At the LDA level, a neutral C interstitial in Ge5C (P-3m1) (36-atom cell) shows a maximum site-projected spin moment of 0.000 μ_B.
According to GGA-PBEsol, a C$_{i}^{0}$ center in Pd$_{3}$AgZn (C2/m) (30 atoms per supercell) has a DOS within ~0.4 eV of E$_{F}$ of 0.418 states/eV per atom.
At the GGA-PBEsol level, LiSrBi (P4/nmm) (remark: doubtful) shows an electron effective mass m* of 0.14 m₀.
At the r²SCAN level, the (10-11) facet of PtAg (R-3m) (9.6 Å slab) shows a mean NN distance of 2.729 Å, an extent of the slab's atomic coordinates along the surface normal of 9.088 Å and a shortest nearest-neighbor distance of 2.670 Å.